DFT results

MnFeCo2Ir2Ga2 in #115
functional: r2SCAN
bulk modulus: 210 GPa

copper tin oxide Cu3SnO4 in #8
functional: r2SCAN
bulk modulus: 72 GPa

YRuGa5 in P4/mmm
functional: r2SCAN
bulk modulus: 97 GPa

C5H11CoNO7S in #4
functional: r2SCAN+rVV10
bulk modulus: 27 GPa

SrTi3Bi4 intermetallic in #69
functional: r2SCAN+rVV10
bulk modulus: 60 GPa

TiTaRu2 in P4/mmm
functional: r2SCAN
bulk modulus: 247 GPa

barium rhodium zirconium oxide Ba3Rh2ZrO9 in #194
functional: r2SCAN
bulk modulus: 142 GPa

BaGeV2O8 in #12
functional: r2SCAN
bulk modulus: 60 GPa

barium titanium iridium oxide Ba4TiIr3O12 in #166
functional: r2SCAN
bulk modulus: 141 GPa

Ba5Ga5Bi intermetallic in #187
functional: r2SCAN
bulk modulus: 32 GPa

HfNb3Fe8 in P3m1
functional: r2SCAN
bulk modulus: 167 GPa

scandium oxide ScO in #176
functional: r2SCAN
bulk modulus: 113 GPa

zirconium tin oxide ZrSnO4 in #65
functional: r2SCAN
bulk modulus: 209 GPa

barium iron molybdenum oxide Ba3Fe2MoO9 in #164
functional: r2SCAN+U
bulk modulus: 144 GPa

calcium rhodium platinum germanide Ca2RhPtGe4 in #38
functional: r2SCAN
bulk modulus: 73 GPa

MoNi9Al2 in P4/mmm
functional: r2SCAN
bulk modulus: 219 GPa

C14H14CdO8 in #2
functional: r2SCAN+rVV10
bulk modulus: 24 GPa

yttrium nickel silicide YNi6Si6 in #117
functional: r2SCAN
bulk modulus: 183 GPa

PrPdSn intermetallic in #189
functional: r2SCAN
bulk modulus: 93 GPa

YSc2Rh in Pnma
functional: r2SCAN
bulk modulus: 70 GPa

Ca2ZrIr3 intermetallic in #194
functional: r2SCAN
bulk modulus: 137 GPa

HfRhZn2 in Pmmn
functional: r2SCAN
bulk modulus: 148 GPa

YRh4In intermetallic in #216
functional: r2SCAN
bulk modulus: 175 GPa

rhodium zinc germanide RhZn2Ge in #194
functional: r2SCAN
bulk modulus: 138 GPa

Sc3Ir2Sn intermetallic in #123
functional: r2SCAN
bulk modulus: 116 GPa

BaMg2InGa intermetallic in #107
functional: r2SCAN
bulk modulus: 39 GPa

terbium arsenide TbAs in #225
functional: r2SCAN
bulk modulus: 83 GPa

rubidium iron oxide Rb5Fe3O6 in #122
functional: r2SCAN+U
bulk modulus: 43 GPa

Ta2Ni3Ir3 intermetallic in #47
functional: r2SCAN
bulk modulus: 290 GPa

WO2 in Fm-3m
functional: r2SCAN+U
bulk modulus: 306 GPa

C18H20CuN6O8 in #2
functional: r2SCAN+rVV10
bulk modulus: 27 GPa

zinc palladium fluoride Zn2PdF6 in #162
functional: r2SCAN
bulk modulus: 100 GPa